Simulation summary

We ran PBEsol+D3 on In3AlP2Sb2 in Cm and found that its calculated min. direct gap is 0.145 eV.